## K2NaAlAs2 [Ibam], (010) surface
RPBE results
remark: relaxed again to a volume 11% larger than its try's
adsorption energy of C by RPBE: 4.79 eV